- SiH(SiH3)(OH)-H + H2O2 reaction (aqueous Si-H oxidation, cluster model of Si), 3 further explicit waters, etchant at 1 mol/L, multistep oxidation: r2SCAN-D4/SMD//B3LYP-D4 (remark: this method missed its lab check; the change with temperature is unreliable) per-bond log10 TST rate (rate in s⁻¹) for 1 M etchant at T = 80 °C 1.1
- amorphous In-Zn mixed oxide with a molar In-to-Zn ratio of 1:5, O atom (bonded to 1 In and 3 Zn; 3.84 Å from the defect) at an O vacancy (charge +2; the missing O was bonded to 2 In and 2 Zn; nearest metals Zn at 2.0 Å, In at 2.4 Å, Zn at 2.6 Å, In at 2.9 Å and Zn at 3.3 Å): HSE06 on r2SCAN geometries (remark: such values missed their lab check; a learned potential made the glass) ¹⁷O quadrupole coupling C_Q (eQV_zz/h) 2.59 MHz